Calculated properties

According to DFT-PBEsol, the (001) surface of LiTiSi2O6 (C2/c) (9.9 Å film) has an ionization energy of 5.7 eV. At the DFT-r2SCAN level, the Mg2Zn3S4Se(0 1 0) surface (Imm2) (slab thickness = 7.8 Å) shows an ionization energy of 6.3 eV. According to DFT-r2SCAN, the (010) surface of Sc5GaN6 (C2/m) (14.1 Å film) has an ionization energy of 3.6 eV. At the sX-LDA level, the Al2SbBi(1 1 0) surface (I-42d) (slab thickness = 4.4 Å) shows an ionization energy of 5.3 eV.